Simulation summary

Compound	Symmetry	Functional	Remark	Formation enthalpy [eV/atom]
tetragonal LaCuSb	I4_1md	MACE-MPA-0 (machine-learned potential)	-	-0.80
rhombohedral MnZrF6 (manganese hexafluorozirconate)	R-3	r2SCAN+rVV10	doubtful: it includes the strain energy of another functional's geometry	-3.62